- reaction Rh(acac)(cod)* → Rh(cod)* + acac* on Rh(211) precovered with 7.9 NH per nm², 1.78 nm² cell, acac: acetylacetonate, cod: 1,5-cyclooctadiene: rev-vdW-DF2 Rh-O distance in the transition state (breaking bond) 2.62 Å, magnitude of the transition state's imaginary frequency (rigid slab) 57 cm-1, net Bader charge on the adsorbate in the transition state -0.28 e, zero-point correction to the forward barrier -0.05 eV